Computed values

Formula & Space group & System & Functional & Remark & Result \\
\hline
ordered Sc$_{0.8}$In$_{0.2}$N & Immm, #71 & - & PET-OMAD-S (machine-learned potential) & - & arithmetic mean of the Voigt and Reuss shear moduli 135.1 GPa; polycrystalline Young's modulus (Hill) 329.8 GPa; Poisson's ratio (Hill) 0.220; polycrystalline longitudinal sound velocity 8.431 km s⁻¹; transverse elastic wave velocity in the polycrystal 5.050 km s⁻¹; Debye characteristic temperature from elastic data 738.5 K \\
ScPtPdIn & F-43m & -3.6% biaxial strain in the (111) plane & HSE06 & without LO-TO splitting & top zone-centre optical mode 246 cm-1 \\
SrNiH$_6$ (strontium nickel hydride) & R$\bar{3}$m, #166 & - & AM05 & - & C$_{13}$ 22.64 GPa; C$_{33}$ 59.19 GPa; C$_{44}$ 21.54 GPa; Poisson's ratio (Hill) 0.238; polycrystalline longitudinal sound velocity 4.484 km s⁻¹; transverse elastic wave velocity in the polycrystal 2.630 km s⁻¹ \\
LiBrF6 & R-3m & - & r2SCAN & doubtful: two programs disagree under PBEsol & m$_h$* (harmonic average over directions) 1.344 mₑ \\
HgZnSn$_2$Sb$_4$ (mercury zinc tin antimonide) & I$\bar{4}$, #82 & +4.5% shear, axes [110] and [001] & PBE0 & doubtful: the k-mesh, or the interpolation on it, may be too coarse & calculated E$_g$ 0.60 eV \\
ordered Mg$_{0.2}$Cd$_{0.8}$Se & R3m, #160 & - & PET-MAD-S 1.6 (machine-learned potential) & without LO-TO splitting & top zone-centre optical mode 308 cm-1 \\
Li$_2$UO$_4$ (lithium uranate) & I4/mmm, #139 & - & r2SCAN & - & mass per unit volume 5.375 g/cm³; mean nearest-neighbour distance 1.930 Å; a 4.345 Å; lattice parameter c 10.34 Å; mean distance between the lithium site and the 9 closest atoms 2.724 Å \\
Zn$_3$Cd$_3$S$_2$Te$_4$ & Cm, #8 & - & r2SCAN+D3(BJ)-ATM & - & electron band mass 0.13 mₑ \\
PdTeO$_3$ & P2$_1$/m, #11 & +1% equibiaxial strain in (001), other strain components zero & rMGGAC & - & calculated E$_g$ 1.04 eV \\
Mn$_3$FeAu$_2$C$_2$ (manganese iron gold carbide) & Pm, #6 & - & PET-OMat-S (machine-learned potential) & - & B$_0$ 164 GPa \\
MgZn5CdTe7 & Cm & - & r2SCAN & - & average volume per atom 30.2 Å³/atom \\
HfBaSb$_2$O$_8$ & P$\bar{3}$m1, #164 & - & PBEsol+D3(BJ) & - & average volume per atom 17.3 Å³/atom \\